crystal; symmetry; case; functional; remark; result
monoclinic ordered Hf₀.₅Zr₀.₅O₂; Pc; interstitial B diffusion, an ordered alloy, path: the lowest for long-range travel along one line, charge +3; DFT (PBEsol); not checked against measurements; diffusion barrier 0.69 eV
cubic Li₂MgIn; Fm-3m; -; r2SCAN meta-GGA; not checked against measurements; squared Drude plasma energy 45.2 eV²
formation of a rearranged CF₃CF₂CFCF₂CF₂CF₃⁺ ion via e⁻ + C₆F₁₄ → CF₃CF₂CFCF₂CF₂CF₃⁺ + F + 2e⁻ in the gas phase; -; parent molecule: perfluorohexane; r2SCAN-D4//ωB97X-D3(BJ); -; 0 K thermochemical threshold energy 13.96 eV
Sn (single atom) / free-standing 1L h-BN with one V_N; -; -; rev-vdW-DF2 on r2SCAN+rVV10 geometries; the same calculation in r2SCAN+rVV10 missed its lab check; "binding energy at the most stable site, relative to the free atom (positive = bound) 2.68 eV; transition-state energy for penetration relative to the free atom 2.59 eV; energy of the most strongly bound site measured from the adatom state on the pristine sheet -2.16 eV; energy relative to an adatom on the pristine sheet at the transition state for passing through 3.11 eV"
Mo–Cl bond cleavage in adsorbed MoCl, leaving Mo* and Cl*, on Mo₃Si(110) with Si termination; -; -; r2SCAN+rVV10//rev-vdW-DF2; this method puts whole depositions too far uphill; reaction energy with each species adsorbed separately 1.00 eV
Al₂O₃ in non-crystalline form; -; reaction Al-O + CH3OH → Al-OCH3 + H-O of one molecule with one Al-O bond, one typical site with d(Al–O) = 1.91 Å, CN(attacked Al) = 5 O, CN(leaving O) = 4 Al, ∠Al–O–Al = 91°, 92° and 156° to this bond; r2SCAN on r2SCAN+rVV10 geometries; "barely checked against measurements; a learned potential made the glass; other bonds change too; probably about 0.2 eV too low, to judge by coupled cluster on molecules; the search is unsure in glasses with a metal; the attacked bond doesn't fully break; includes a lasting rearrangement of the glass"; E(TS) − E(free molecule) − E(empty glass) 4.73 eV
unimolecular gas-phase decomposition of C₃F₈ to C₂F₅ + CF₃; -; parent molecule: octafluoropropane; B2GP-PLYP-D3(BJ)//ωB97X-D3(BJ); not checked against measurements; 0 K bond dissociation energy 3.80 eV
[In(H₃SiO₄)(H₂O)₅]²⁺(aq); -; "octahedral, singlet, ligand bound by 1 O, protonated at O ×3; ligand, in any protonation state: silicate"; B3LYP-D4/C-PCM with 12 explicit outer waters; -; "mean length of the bonds between In and ligand O 2.089 angstrom; mean In–O(aqua) distance 2.225 angstrom; hydrogen-bond number N_HB (donor: solute, acceptor: outer waters) 11; number of HOH···solute hydrogen bonds from the outer waters 3"
In(EtCp) adsorbed on α-cristobalite SiO2(101) with 4.9 single silanols per nm²; -; coverage 0.61 per nm², intact; r2SCAN+rVV10; -; "substrate deformation energy E_def,sub 0.14 eV; deformation energy of the adsorbate 0.01 eV; interaction energy of the strained adsorbate and surface in the distortion/interaction analysis -0.91 eV; nonlocal vdW term of the adsorption energy -0.36 eV"
bare amorphous InGaZnO4; -; F atom (bonded to B, and to Zn of the surface) of intact adsorbed BF3, coverage 0.86 per nm²; HSE06 ΔSCF on r2SCAN+rVV10 geometries; "its lab check passed, but had no case like this; one small patch, and a learned potential made the glass"; F 1s binding energy (referenced to the vacuum level of the adsorbate-free surface, calibrated to one measured line) 691.73 eV
[Al(NH₂OH)(OH)(H₂O)₄]²⁺(aq); -; "octahedral, singlet, ligand bound by 1 O on N, protonated at amine N; ligand, in any protonation state: hydroxylamine"; ωB97M-V/SMD//B3LYP-D4 with no outer waters; -; "Wiberg bond order from Al to the ligand's O on N 0.47; Al–hydroxido Wiberg BO 0.56; minimum Al–water Wiberg bond order 0.33; WBI_max(Al–OH₂) 0.34"
sinoite (Si₂N₂O); -; H–P complex (Hᵢ–P_Si), charge -2, C1 symmetry, local vibrational mode: the highest of 2, mainly a stretch of N-H; RPBE at r2SCAN's lattice; "may depend on the cell's size and k-points; rough, as the stretch pulls hard on its neighbours"; harmonic wavenumber 2424 cm^-1
Cl_O in amorphous In-Ga-Zn-O (In:Ga:Zn = 2:1:2); -; O site originally coordinated by Zn (1.98 Å) and two In (2.08 and 2.09 Å); HISS; "a learned potential made the glass; not checked against measurements; one site in one model; the ion has left its site, so it's more like an interstitial near a neutral vacancy"; E_CBM - E(+1/−1) -0.20 eV
clean W(110); -; "SiH2I2 adsorbed on a full inhibitor layer of aniline (bound by aniline → C6H6N* + ½ H2; 2.0 per nm²), slab cell with a surface area of 1.48 nm²"; r2SCAN+rVV10; -; "nearest-neighbor distance from the molecule's I to surface W 2.78 angstrom; nearest-neighbor distance from the molecule's Si to surface W 2.53 angstrom; vertical position of the precursor's Si atom relative to the topmost non-hydrogen atom of the unperturbed layer, positive above -0.3 angstrom; net charge of the adsorbed molecule by Bader charge analysis -1.10 e"
surface reaction RhCl(CO)* → Rh(CO)* + Cl* on the Si-terminated MnP-type RhSi(011) surface (axes b < a < c); -; -; harmonic transition-state theory on r2SCAN+rVV10//rev-vdW-DF2; the same calculation in rev-vdW-DF2 missed its lab check on barriers; "log₁₀ of the forward rate constant k_f (s⁻¹) at 200 °C 8.2; log₁₀ of the forward rate constant k_f (s⁻¹) at 300 °C 9.0; log₁₀ of the forward rate constant k_f (s⁻¹) at 400 °C 9.6; log10 of the reverse reaction rate per site in s⁻¹ at unit coverages and 300 °C 7.1"
gas-phase dissociative ionization e⁻ + ZnMe(nPr) → Zn(nPr)⁺ + CH3 + 2 e⁻; -; -; PBE0-D3(BJ)//ωB97X-D3(BJ); not checked against measurements; 0 K thermochemical threshold energy 9.81 eV